1. Cs<sub>2</sub>NaIrCl<sub>6</sub> in Fm-3m, -0.8% strain applied along the [110] axis: r2SCAN+D3(BJ) (remark: without LO-TO splitting) maximum zone-center phonon frequency (no LO-TO splitting) 334 cm⁻¹
2. CsGeSbI<sub>6</sub> in P312, at 4 GPa: LDA (remark: without LO-TO splitting) maximum zone-center phonon frequency (no LO-TO splitting) 190 cm⁻¹
3. Ga<sub>2</sub>Al<sub>2</sub>As<sub>3</sub>Bi in Fmm2: PET-MAD-S 1.6 (machine-learned potential) (remark: without LO-TO splitting) maximum zone-center phonon frequency (no LO-TO splitting) 352 cm⁻¹
4. ordered In<sub>0.2</sub>Al<sub>0.8</sub>As<sub>0.2</sub>Sb<sub>0.8</sub> in R3m, +0.75% strain applied along the [11-20] axis: r2SCAN (remark: without LO-TO splitting) maximum zone-center phonon frequency (no LO-TO splitting) 354 cm⁻¹
5. Cd<sub>2</sub>YBiO<sub>6</sub> in R3: PBEsol (remark: without LO-TO splitting) maximum zone-center phonon frequency (no LO-TO splitting) 616 cm⁻¹
6. Al<sub>6</sub>N<sub>3</sub>PAs<sub>2</sub> in P31m: PBEsol (remark: without LO-TO splitting) maximum zone-center phonon frequency (no LO-TO splitting) 644 cm⁻¹
7. Ge3O4 in P21/c, +1.5% uniaxial strain along [001]: optB88-vdW (remark: without LO-TO splitting) maximum zone-center phonon frequency (no LO-TO splitting) 722 cm⁻¹
8. cubic aluminum monophosphide, -3% (111) biaxial strain: r2SCAN (remark: without LO-TO splitting) maximum zone-center phonon frequency (no LO-TO splitting) 465 cm⁻¹; vs expt.: unstrained AlP (zincblende, F-43m): zone-centre TO phonon 54.5 meV